First-principles data

Within r2SCAN+rVV10, an unsupported 12-cation-layer HfO2 (100) slab cleaved from the tetragonal P42/nmc phase (hkl relative to a 3.6 Å × 3.6 Å × 5.2 Å cell, unpassivated) (remark: not checked against measurements; it may have no barrier to the lower form; only metastable) is found to have an average M–O_3c bond length at the lower-vacuum-level surface of 2.14 angstrom and a mean Bader charge on O atoms coordinated by 3 cations on the lower-vacuum-level face of -1.31 e.